LaVTe$_{4}$ (P2/m) by PBE+D3(BJ) => ΔE$_{f}$ -0.58 eV per atom
TaW$_{5}$Mo$_{2}$ (Pm) by DFT-PBEsol => ΔE$_{f}$ -0.05 eV per atom
cubic perovskite PbSnO$_{3}$ by RPBE (remark: doubtful: it includes the strain energy of another functional's geometry) => ΔE$_{f}$ -1.16 eV per atom
HfZr$_{3}$Se$_{8}$ (P4/mmm) by DFT-PBEsol => ΔE$_{f}$ -1.03 eV per atom
Hf2ZrTiSi4 (Pm) by PET-MAD-S 1.6 (machine-learned potential) => ΔE$_{f}$ -0.86 eV per atom
LiBSeTe (Pmm2) by LAK (remark: doubtful: it includes the strain energy of another functional's geometry) => ΔE$_{f}$ -0.26 eV per atom
Al$_{8}$P$_{3}$As$_{5}$ (P2) by LAK (remark: doubtful: it includes the strain energy of another functional's geometry) => ΔE$_{f}$ -0.64 eV per atom
Mn$_{2}$Fe$_{2}$PtNi$_{5}$ (P4mm) by PET-OMat-S (machine-learned potential) => ΔE$_{f}$ -0.05 eV per atom